Calculated properties

compound, functional, "C–H distance in the transition state, breaking bond [Å]", magnitude of the TS imaginary frequency with the slab atoms held fixed [cm⁻¹], net atomic Bader charges summed over the adsorbate in the transition state [e], ZPE(TS) − ZPE(reactant state) [eV]
"H-transfer step from adsorbed CH3OH to the Mo(110) surface, CH3OH* → CH2OH* + H*", rev-vdW-DF2, 1.48, 1091, -0.36, -0.17
cyclo[C(CHCH2)CHCHCHCHCH]* + * → cyclo[C(CHCH)CHCHCHCHCH]* + H* over Ru(10-11), rev-vdW-DF2, 1.63, 821, -0.79, -0.13
"H-transfer step from adsorbed CH2OH to the Rh(211) surface, CH2OH* → CHOH* + H*", rev-vdW-DF2, 1.50, 674, -0.07, -0.15
cyclo[C(CH2CH3)CH2CH2CH2CH]* + * → cyclo[C(CH2CH3)CH2CH2CHCH]* + H* over Ir(211), rev-vdW-DF2, 1.45, 718, 0.03, -0.12